crystal & space group & theory & average distance from the P site to the atoms in its nearest-neighbour shell [Å] \\
\hline
NaScBi$_{2}$P$_{2}$ & Pm & PBE & 3.145 \\
In$_{2}$GaBP$_{4}$ & Pm & PBEsol & 2.311 \\